IrPtGeSi(010) surface (Pmc2_1), 12.2 Å thick film; DFT (PBE); calculated energy gap: 0.00 eV
Ga4AlAs5 (I-4), (100) surface, 18.2 Å film; DFT (PBEsol); IP: 4.33 eV
Zr3SnS8 (P-3m1); r2SCAN+rVV10; electronic density of states near the Fermi level (within about 0.4 eV): 0.062 states/eV per atom
ZrSnS4 (Imma), neutral vacancy on the S sublattice (VS) (next to 1 Sn and 2 Zr), 24-atom supercell; DFT (PBE); total spin magnetic moment of the cell: 0.000 μ_B; largest local magnetic moment (spin contribution): 0.000 μ_B
AlGaBN3 (Pm); DFT (PBEsol); mass density: 4.559 g/cm^3; mean nearest-neighbour distance: 1.719 Å; average bond length from B to its 4 closest atoms: 1.663 Å; average bond length from Ga to its 4 closest atoms: 1.924 Å
InGaAl2O6 (R32); SevenNet-0 (machine-learned potential); polycrystalline shear modulus in the Voigt-Reuss-Hill approximation: 74.82 GPa; Young's modulus E in the Hill approximation: 199.2 GPa; elastic modulus C11: 323.3 GPa; elastic modulus C12: 172.9 GPa; elastic modulus C13: 119.8 GPa; elastic modulus C33: 308.8 GPa
TaMoN2(10-10) surface (P-3m1), 7.5 Å thick film; DFT (PBE); electronic density of states near the Fermi level (within about 0.2 eV): 0.455 states/eV per atom
InGa3AsPSb2 (Cm); DFT (PBEsol); bulk modulus B0: 58 GPa
zinc silicon nitride(11-20) surface (R3m), 4.6 Å thick film; DFT (LDA); electron affinity: 4.68 eV
Y2Re4SiGeC2 (Amm2); PW91; electronic density of states near the Fermi level (within about 0.4 eV): 0.537 states/eV per atom
phi-AgIn2(101) surface, 6.7 Å thick film; DFT (r2SCAN); electronic density of states near the Fermi level (within about 0.2 eV): 0.458 states/eV per atom
ordered Ta0.5Nb0.5(010) surface (Cmme), 9.4 Å thick film; DFT (PBE); work function φ: 4.65 eV
MoSTe, ultrathin sheet; DFT (r2SCAN) (remark: doubtful); electron affinity: 4.94 eV
AlB3Sb4 (P-43m); DFT (PBEsol); calculated energy gap: 0.00 eV
MgCd3Zn2O6 (P3m1), neutral vacancy on the O sublattice (VO) (site 4 of 6), 36-atom host supercell, chemical potentials taken from the elemental phases; DFT (r2SCAN); formation energy: 3.61 eV
Hf2Sn2PtSe10 (P3m1); DFT (PBE) (remark: doubtful: it includes the strain energy of another functional's geometry); ΔHf: -0.74 eV per atom
ordered Al0.4Ga0.6P(100) surface (I-4m2), 7.8 Å thick film; DFT (PBEsol) (remark: doubtful: it includes the strain energy of another functional's geometry); specific surface energy: 0.91 J/m^2
GaAl3P2As2 (Pm), neutral P-on-Al antisite (site 3 of 3), 32-atom cell, from the pure elements; PBE+D3 (remark: doubtful: it includes the strain energy of another functional's geometry); formation energy: 2.67 eV
ditantalum nitride(110) surface (I4_1/amd), 4.6 Å thick film; optB86b-vdW; electronic density of states near the Fermi level (within about 0.2 eV): 0.828 states/eV per atom
CsKB6H6 (F-43m); DFT (PBE); me*: 0.84 m0
cobalt chromite (I4_1/amd), In at the Co position (InCo), substitution level 1/4; DFT (PBEsol); substitution energy E_sub: -0.07 eV
MnNiF4 (Cmmm), neutral Mn vacancy, 24-atom cell; hybrid DFT (HSE06); calculated widest band gap in the vicinity of the Fermi level: 1.927 eV; calculated energy separation between the highest filled and lowest empty states: 1.580 eV; total spin magnetic moment of the cell: 5 μ_B; largest local magnetic moment (spin contribution): 4.191 μ_B
ordered Hf0.5Ti0.5N (P4/mmm); DFT (PBE); electronic density of states near the Fermi level (within about 0.2 eV): 0.409 states/eV per atom; average band velocity magnitude at EF: 7.328 10⁵ m/s
Bi2V2O7Cl (P1), middle dopant pair; PBE0 (remark: doubtful); calculated widest band gap in the vicinity of the Fermi level: 3.763 eV